PBE0-1/3 run on VSnO₄ [Cmmm, No. 65], superlattice with a 1 + 1 repeat finished: net moment = 0.17 μB/atom
PBEsol+SOC run on Co₂Ir₂Rh [P4/m, No. 83], superlattice with a 1 + 1 repeat finished: net moment = 0.59 μB/atom
hybrid DFT (HSE06) run on Cr₂TiTe₄ [C2/m, No. 12] finished: net moment = 1.14 μB/atom
r2SCAN+rVV10 run on Cs2MnCdBr6 [P-3m1], 1 + 1 superlattice finished: net moment = 0.50 μB/atom